Simulation summary

r2SCAN ΔSCF on r2SCAN+rVV10 geometries gives a surface Hf atom (bonded to 6 O, and to Cl of the adsorbate; 1.8 Å below the adsorbate-free surface's top heavy atom; one of 3 alike) beside reacted HfCl4 (split into Cl3Hf (on Hf and O) and Cl (on Hf)) on OH-terminated m-HfO$_{2}$($\bar{1}$11) (terminal OH: 2.3 nm⁻², bridging OH: 2.3 nm⁻²) (coverage = 0.76/nm2) (remark: its lab check passed, but had no case like this; other products may be lower; less sure for a transition metal in a compound) a core-level Hf 4f7/2 binding-energy shift (relative to the substrate's own line) of 0.10 eV, an initial-state part of the Hf 4f7/2 shift (relative to the substrate's own line) of 0.08 eV and a final-state (screening) part of the Hf 4f7/2 shift (relative to the substrate's own line) of 0.02 eV.